First-principles data

r²SCAN gives SnBaTeO6 (P312) an average Ba vibrational frequency ω_av of 93 1/cm, an average Sn vibrational frequency ω_av of 211 1/cm, an average Te vibrational frequency ω_av of 255 1/cm and an average O vibrational frequency ω_av of 453 1/cm.